First-principles data

Pb₂PtO₆ (Pnnm, #58)
functional: r2SCAN
net moment: 0.0 μB/atom